First-principles data

An unsupported (100) film with a thickness of 0.43 nm, made of dimolybdenum nitride (Mo2N) (I41/amd) (2 atomic layers) was studied in RPBE on rescaled r²SCAN geometries (remark: not checked against measurements), where its excess energy over the bulk crystal (0 K) equals 0.575 eV/atom and its excess energy per nominal surface area (0 K) equals 1.62 J/m². A freestanding [111]-oriented nanowire, 0.75 nm in diameter, of PtAl intermetallic (P213) (26 atoms per repeat, as Al13Pt13) was studied in PBEsol on rescaled r²SCAN geometries (remark: not checked against measurements; partly reconstructed from the ideal cut), where its excess energy over the bulk crystal (0 K) equals 1.052 eV/atom and its excess energy per nominal surface area (0 K) equals 2.20 J/m². An unsupported (001) film with a thickness of 1.71 nm, made of tantalum monophosphide (TaP) (I41md) (12 atomic layers, unlike faces with the top one Ta-terminated) was studied in PBEsol on rescaled r²SCAN geometries (remark: not checked against measurements), where its excess energy over the bulk crystal (0 K) equals 0.313 eV/atom and its excess energy per nominal surface area (0 K) equals 2.75 J/m². An unsupported (100) film with a thickness of 3.94 nm, made of molybdenum (Mo) (Im-3m) (25 atomic layers) was studied in RPBE on rescaled r²SCAN geometries (remark: not checked against measurements), where its excess energy over the bulk crystal (0 K) equals 0.152 eV/atom and its excess energy per nominal surface area (0 K) equals 3.03 J/m².